Computed values

| Compound | System | Method | Remark | Result |
|---|---|---|---|---|
| amorphous phase of In-Ga-Zn-O with 1:1:2 cation stoichiometry | O vacancy holding one H (charge 0; as H on metal; the missing O was bonded to 1 Ga and 2 Zn; nearest metals Ga at 1.8 Å, Zn at 2.1 Å, Zn at 2.7 Å, Zn at 2.8 Å and Zn at 3.7 Å) | DFT-r2SCAN | not checked against measurements; a learned potential made the glass; it may ionize in a larger cell; this form is never the stable one in HSE06 | standard deviation of the full EPR spectrum due to In, Ga and H hyperfine splittings 24.1 mT; rms EPR linewidth ΔB_rms (whole pattern, In, Ga and H hyperfine structure, top-contributing nucleus left out) 19.8 mT; effective fraction of the ~160-atom cell over which the spin is delocalised (participation ratio) 0.065 |
| a-InGaZnO4 obtained at a quenching rate of 3 K ps⁻¹ | O vacancy (charge +1; the missing O was bonded to 1 In, 1 Ga and 2 Zn; nearest metals Ga at 1.6 Å, In at 2.1 Å, Zn at 2.5 Å, Zn at 2.5 Å and Zn at 3.7 Å) | HSE06 on r2SCAN geometries | not checked against measurements; a learned potential made the glass; this form is never the stable one in HSE06 | standard deviation of the full EPR spectrum due to In, Ga and H hyperfine splittings 100.0 mT; rms EPR linewidth ΔB_rms (whole pattern, In, Ga and H hyperfine structure, top-contributing nucleus left out) 37.4 mT; effective fraction of the ~170-atom cell over which the spin is delocalised (participation ratio) 0.032 |